{"formula": "VO₂F", "sg": "P1", "xc": "HSE06", "computed smallest valence-to-conduction band separation at the same k-point [eV]": 3.03, "computed E_gap with SO coupling [eV]": 3.01}
{"formula": "CaCrF₅", "sg": "C2/c", "xc": "r2SCAN+U", "magnitude of C_Q(Cr) [MHz]": 18.9, "maximum chromium nuclear quadrupole resonance (NQR) frequency [MHz]": 10.8}
{"formula": "SrZrBi", "sg": "P4/nmm", "xc": "r2SCAN+rVV10", "ρλ along the worst axis [×10⁻¹⁶ Ω m²]": 726}
{"formula": "CaCu₃Ni₄O₁₂", "sg": "Im3̄", "xc": "r2SCAN+U", "Im ε_inter at ħω = 3 eV": 6.4, "Im ε_inter at ħω = 5 eV": 3.7}
{"formula": "Mg3NpO6", "sg": "R-3", "xc": "r2SCAN shifted to the HSE06 gap", "optical absorption edge at 1 μm⁻¹ (direct transitions only) [eV]": 4.99, "computed offset of the absorption onset above the band gap [eV]": 0.84, "optical absorption edge at 10 μm⁻¹ (direct transitions only) [eV]": 5.18, "direct absorption coefficient at 589 nm [per μm]": 0.00, "ideal solar conversion efficiency of a 0.5 micron thick PV cell without phonon-assisted absorption [%]": 0.0}
{"formula": "K₆Pb₂O₅", "sg": "P1̄", "xc": "r2SCAN", "volume per atom [Å3/atom]": 22.8}
{"formula": "MnAsO₄", "sg": "P2₁/c", "xc": "r2SCAN+U", "pressure derivative of the band gap [meV/GPa]": -6.2, "computed volume deformation potential of the band gap a_V [eV]": 0.39, "computed direct-gap volume deformation potential a_V [eV]": 1.33, "normalized volume derivative of the magnetic moment, (V/M)(dM/dV)": 0.12, "B [GPa]": 63.1}
{"formula": "HfTaCu2Si4", "sg": "P4mm", "xc": "r2SCAN", "C_abs/V of a small sphere in water (400–700 nm) [μm²/μm³]": 11, "C_abs/V of a small sphere in water (700–1350 nm) [μm²/μm³]": 3.3}
{"formula": "CsRbNpS₃", "sg": "C2/c", "xc": "r2SCAN+rVV10", "barycentre of the filled part of the Np 5f band referenced to the valence band edge E_v [eV]": -0.76, "S 3p orbital occupancy per atom": 4.7, "barycentre of the filled part of the S 3p band referenced to the valence band edge E_v [eV]": -1.76}
{"formula": "Ca₃CoN₃", "sg": "Cmcm", "xc": "r2SCAN", "electron density-of-states effective mass [m0]": 2.2, "effective density of states at the conduction band edge at 300 K [cm⁻³]": 8.1e+19, "ΔE to next CB (same spin) [eV]": 0.20, "m_h* [m0]": 2.6, "density-of-states mass m_d* for holes [m0]": 5.9, "effective density of states in the valence band at 300 K [cm⁻³]": 3.6e+20}
{"formula": "C₉H₅Cl₃N₂O", "sg": "P2₁/c", "xc": "r2SCAN+rVV10", "N 2p orbital occupancy per atom": 3.4, "barycentre of the filled part of the N 2p band referenced to the valence band edge E_v [eV]": -3.51, "Cl 3p orbital occupancy per atom": 5.1, "barycentre of the filled part of the Cl 3p band referenced to the valence band edge E_v [eV]": -2.60}
{"formula": "ordered Mn₂Se₂.₅S₀.₅", "sg": "C2/m", "xc": "r2SCAN", "magnetic moment per atom [Bohr magnetons per atom]": 1.60}